DFT results

Formula & Symmetry & System & Theory & Result \\
\hline
MgSnTe4Ti & #160 & two-dimensional crystal, 2-layer & rVV10 & average nearest-neighbor distance 2.876 angstrom; geometric thickness (center to center of the outermost atoms) 25.36 angstrom; average interlayer spacing 14.21 angstrom \\
W3GeSi5 & Fmm2 & (010) surface, 6.9 Å film & DFT (PBE) & average nearest-neighbor distance 2.532 angstrom; film thickness (nucleus to nucleus) 4.816 angstrom; shortest interatomic contact 2.511 angstrom \\